Calculated properties

At the r²SCAN level, YHf2NiCu2Al3 (space group #38) shows an yttrium 4d density of states at the Fermi energy per eV per yttrium atom of 0.83, a hafnium 5d density of states at the Fermi energy per eV per hafnium atom of 1.05, a nickel 3d density of states at the Fermi energy per eV per nickel atom of 0.28, a copper 3d density of states at the Fermi energy per eV per copper atom of 0.15 and an aluminum 3p density of states at the Fermi energy per eV per aluminum atom of 0.34. According to r2SCAN+rVV10 shifted to the HSE06 gap, Tl2TeI6 (space group #14) has a n(0) of 2.79, an electronic dielectric constant of 7.81, a n at 589 nm of 3.49, a long-wavelength birefringence of 0.022, a Δn at 589 nm of 0.133 and an energy at which direct absorption first reaches 1 per micrometre of 2.20 eV.